Computed values

MACE-MPA-0 (machine-learned potential) predicts that tin on the germanium site (SnGe) in GaFeGe in Fddd, No. 70 (on 1 of 12 sublattice sites) has a substitutional energy of 0.32 eV.